| Formula | Space group | System | Functional | Remark | Energy relative to the P3m1 order with 20% unlike pairs [meV/atom] |
|---|---|---|---|---|---|
| In₂GaAlP₄ | P3m1 | P3m1 order with 40% unlike pairs | DFT (PBE) | - | -1.082 |
| Ge₂SbGaTe₅ | P3m1 | P3m1 order with 10% unlike pairs | DFT (r2SCAN) | doubtful: it includes the strain energy of another functional's geometry | 3.791 |
| SnSSe | P3m1 | P3m1 order with 10% unlike pairs | r2SCAN+D3(BJ) | - | -0.070 |
| Cd₂HgZnTe₄ | P3m1 | P3m1 order with 10% unlike pairs | SevenNet-l3i5 (machine-learned potential) | - | -2.480 |
| Zn₄S₂SeTe | P3m1 | P3m1 order with 40% unlike pairs | DFT (PBEsol) | - | 0.688 |
| SnGe₅Si₂ | P3m1 | P3m1 order with 30% unlike pairs | DFT (r2SCAN) | - | 0.390 |
| Mg₂CdZnO₄ | P3m1 | P3m1 order with 40% unlike pairs | DFT (r2SCAN) | - | 0.233 |
| MgCdZn2O4 | P3m1 | P3m1 order with 10% unlike pairs | DFT (LDA) | - | 2.114 |
| Si₂SbAsTe₅ | P3m1 | P3m1 order with 40% unlike pairs | MACE-MPA-0 (machine-learned potential) | doubtful: it includes the strain energy of another functional's geometry | -7.264 |